r2SCAN gives Al3ZrHfSc in Imm2 an average distance from Hf to its 12 nearest neighbors of 2.990 Å.
r2SCAN gives a neutral Au vacancy defect (Vac_Au) in Au2KCs3P2 in Pm (32-atom cell) (remark: doubtful: the moment doesn't fit the electron count, so bands are partly filled on this k-mesh) a calculated widest band gap in the vicinity of the Fermi level of 0.985 eV and a calculated highest occupied to lowest unoccupied eigenvalue gap of 0.000 eV.
HSE06 gives SnGe3 in R-3m a DOS near EF (about ±0.4 eV) of 0.037 states/eV per atom.
DD-r2SCANH gives an Ag-for-Cd substitution (Ag_Cd) (next to 4 S) in Cd3Mg2S4Te in I-4m2 (1 in 15) a highest spin moment of any atom of 0.149 μ_B.